Computed values

We ran r2SCAN with HSE06 band edges on V_O in lithium orthoantimonate (P2/c) (4g (0.26, 0.14, 0.02), in the defect's most favourable growth limit) (remark: further charges may be stable) and found that its defect formation energy E^f for a mid-gap Fermi level is 0.94 eV.
When V_Zr in monoclinic zirconia (in the growth regime where the defect forms most readily) is calculated with r2SCAN with HSE06 band edges, the defect formation energy E^f for a mid-gap Fermi level is 3.29 eV.
We ran r2SCAN with HSE06 band edges on La_Y in yttrium carbonate (I213) (in the growth regime where the defect forms most readily) and found that its defect formation energy E^f for a mid-gap Fermi level is 0.13 eV.
We ran r2SCAN with HSE06 band edges on interstitial Cu in Mg2PN3 (Cmc21) (in the growth that favours it most) and found that its defect formation energy E^f for a mid-gap Fermi level is 4.94 eV.
When V_Mg in ordered Mg0.5Zn0.5Te (P-4m2) (in the growth regime where the defect forms most readily) is calculated with r2SCAN+rVV10 with HSE06 band edges (remark: further charges may be stable), the defect formation energy E^f for a mid-gap Fermi level is 1.08 eV.
When Li_Mg in ordered MgSn0.5Si0.5P2 (I-4) (growth environment most conducive to this defect, lattice site 2c (0, 0.5, 0.25)) is calculated with r2SCAN with HSE06 band edges (remark: further charges may be stable), the defect formation energy E^f for a mid-gap Fermi level is 0.65 eV.
When V_Ca in SrCa5O6 (C2/m) (4g (0, 0.33, 0), in the defect's most favourable growth limit) is calculated with r2SCAN with HSE06 band edges, the defect formation energy E^f for a mid-gap Fermi level is 0.32 eV.
We ran r2SCAN with HSE06 band edges on La_Hf in ferroelectric orthorhombic hafnium oxide (in the growth regime where the defect forms most readily) and found that its defect formation energy E^f for a mid-gap Fermi level is 0.75 eV.